HSE06 run on orthorhombic CdSTe2Zn2 [#21] finished: a-axis length = 4.253 angstrom, cell parameter along the b axis = 7.225 angstrom, length of lattice vector c = 9.709 angstrom, D_calc = 5.904 g cm⁻³, average distance from each atom to its closest neighbor = 2.607 angstrom, min. Zn–1NN distance = 2.491 angstrom
HSE06+D3 run on C2H3P [Cmc21] (remark: doubtful: two programs disagree under rVV10) finished: a-axis length = 6.561 angstrom, cell parameter along the b axis = 5.776 angstrom
r2SCAN run on cubic CoRu7 [#225] finished: a-axis length = 7.497 angstrom, D_calc = 12.08 g cm⁻³, average distance from each atom to its closest neighbor = 2.651 angstrom, min. Ru–1NN distance = 2.651 angstrom, maximum distance from Ru to its first-shell neighbors = 2.651 angstrom
r2SCAN run on monoclinic BaCdSe4Ti [#11], +1% biaxial strain in the (100) plane finished: a-axis length = 6.375 angstrom, cell parameter along the b axis = 7.624 angstrom, length of lattice vector c = 8.863 angstrom, D_calc = 4.890 g cm⁻³, average distance from each atom to its closest neighbor = 2.553 angstrom, min. Ti–1NN distance = 2.387 angstrom
PBEsol run on Ta3In2Se6 [R32] finished: a-axis length = 5.955 angstrom, length of lattice vector c = 24.61 angstrom, D_calc = 8.214 g cm⁻³, average distance from each atom to its closest neighbor = 2.686 angstrom
HSE06 run on AlO3Y perovskite, -0.5% biaxial strain in the (001) plane finished: a-axis length = 5.302 angstrom, cell parameter along the b axis = 7.323 angstrom, length of lattice vector c = 5.185 angstrom, D_calc = 5.407 g cm⁻³, average distance from each atom to its closest neighbor = 1.966 angstrom, min. Al–1NN distance = 1.888 angstrom [lab value: AlO3Y (perovskite, Pnma): a = 3.68 Å (cubic or pseudocubic cell, on the paper's own axes); unstrained AlO3Y (perovskite, Pnma): density 5.37 g/cm³ (single crystal)]
r2SCAN run on tetragonal GaNi6Ta [#123] finished: a-axis length = 3.601 angstrom, length of lattice vector c = 7.118 angstrom, D_calc = 10.85 g cm⁻³, average distance from each atom to its closest neighbor = 2.522 angstrom
r2SCAN run on tetragonal BiNNiO [#129] finished: a-axis length = 3.767 angstrom, length of lattice vector c = 7.588 angstrom, D_calc = 9.182 g cm⁻³, average distance from each atom to its closest neighbor = 2.130 angstrom, min. Bi–1NN distance = 2.301 angstrom, maximum distance from Bi to its first-shell neighbors = 2.301 angstrom
r2SCAN run on cubic Co4CuSe8 [#216], +1% biaxial strain in the (111) plane finished: a-axis length = 9.909 angstrom, D_calc = 6.359 g cm⁻³, average distance from each atom to its closest neighbor = 2.346 angstrom, min. Se–1NN distance = 2.340 angstrom, maximum distance from Se to its first-shell neighbors = 2.399 angstrom, relative change in the (111) interplanar spacing = -1.051 %
r2SCAN run on orthorhombic AlNi4Ru3 [#47], -0.75% biaxial strain in the (001) plane finished: a-axis length = 3.610 angstrom, cell parameter along the b axis = 3.611 angstrom, length of lattice vector c = 7.326 angstrom, D_calc = 9.822 g cm⁻³, average distance from each atom to its closest neighbor = 2.553 angstrom, min. Al–1NN distance = 2.553 angstrom
r2SCAN run on tetragonal As2In7P5 [#119] finished: a-axis length = 4.218 angstrom, length of lattice vector c = 41.69 angstrom, D_calc = 4.962 g cm⁻³, average distance from each atom to its closest neighbor = 2.574 angstrom, min. P–1NN distance = 2.565 angstrom, maximum distance from P to its first-shell neighbors = 2.567 angstrom
r2SCAN+D3(BJ) run on C10H10Fe [P21/c], at 2 GPa finished: a-axis length = 5.429 angstrom, cell parameter along the b axis = 7.765 angstrom, length of lattice vector c = 9.443 angstrom, D_calc = 1.869 g cm⁻³, average distance from each atom to its closest neighbor = 1.122 angstrom, min. Fe–1NN distance = 2.022 angstrom